{"compound": "RaTc2P2", "space_group": "I4/mmm", "method": "r2SCAN", "net magnetization [Bohr magnetons per atom]": 0.13}
{"compound": "PtY₆P₂Se₃", "space_group": "C2/m", "method": "r2SCAN", "plasma frequency ω_p [eV]": 2.61, "rms band velocity at the Fermi level [×10⁵ m/s]": 3.73, "ρ_0λ product [×10⁻¹⁶ Ω m²]": 29.3, "ω_p,min [eV]": 2.04, "plasma frequency along the direction where it is highest [eV]": 2.90, "ρλ product along the best axis [×10⁻¹⁶ Ω m²]": 25.6}
{"compound": "CsP3O8", "space_group": "P-3", "method": "r2SCAN", "electron effective mass m_n* (density of states) [m_0]": 0.58, "conduction band effective density of states N_c at 300 K [per cm³]": 1.1e+19, "spacing of the two lowest CBs [eV]": 1.79, "valence-band hole effective mass [m_0]": 3.9, "hole DOS mass m_dh [m_0]": 5.9, "VB effective density of states at 300 K [per cm³]": 3.6e+20}
{"compound": "Nb₆UBr₁₈", "space_group": "R3̄", "method": "r²SCAN+U", "⟨V_Bader⟩(U) [Å3]": 20.5, "⟨V_Bader⟩(Nb) [Å3]": 14.8, "⟨V_Bader⟩(Br) [Å3]": 34.3}
{"compound": "GaLaSi₂", "space_group": "P3̄m1", "method": "r2SCAN", "NN Si–Si separation [Å]": 2.42, "Ga–Si nearest-neighbor distance [Å]": 2.48, "La–Si nearest-neighbor distance [Å]": 3.16}
{"compound": "Nb4CrRu3", "space_group": "P4/mmm", "method": "r2SCAN", "real part ε_1 of the complex permittivity for 633 nm light": 2.6, "imaginary permittivity ε″ at 633 nm": 34}
{"compound": "Be₃Nb", "space_group": "R3̄m", "method": "r2SCAN", "σ_abs/V for a small spherical nanoparticle in water at λ = 400–700 nm [μm²/μm³]": 12, "σ_abs/V for a small spherical nanoparticle in water at λ = 700–1350 nm [μm²/μm³]": 4.4}
{"compound": "MgHf", "space_group": "P4/nmm", "method": "r2SCAN", "interband imaginary permittivity ε″ at 0.5 eV": 22, "interband imaginary permittivity ε″ at 0.75 eV": 35, "interband imaginary permittivity ε″ at 1 eV": 41, "interband imaginary permittivity ε″ at 1.25 eV": 36, "interband imaginary permittivity ε″ at 1.5 eV": 36, "interband imaginary permittivity ε″ at 2 eV": 31}
{"compound": "Ni5Cu2Al", "space_group": "I4/mmm", "method": "r2SCAN", "Ni 3d partial density of states at the Fermi level per eV per Ni atom": 0.64, "Cu 3d partial density of states at the Fermi level per eV per Cu atom": 0.18, "Al 3p partial density of states at the Fermi level per eV per Al atom": 0.17}
{"compound": "MoNpTlO₆", "space_group": "P3̄1c", "method": "r2SCAN", "average volume per atom [Å3/atom]": 17.5}
{"compound": "NiCoMg", "space_group": "Imma", "method": "r2SCAN", "real part ε_1 of the complex permittivity for 633 nm light": -11, "imaginary permittivity ε″ at 633 nm": 18}
{"compound": "indium tellurate", "space_group": "Pnnm", "method": "r2SCAN", "band-gap shift per unit pressure [meV/GPa]": 51.6, "calculated slope of E_g versus the natural logarithm of volume [eV]": -5.58, "calculated logarithmic volume derivative of the minimum direct bandgap [eV]": -5.58, "bulk modulus (K) [GPa]": 108}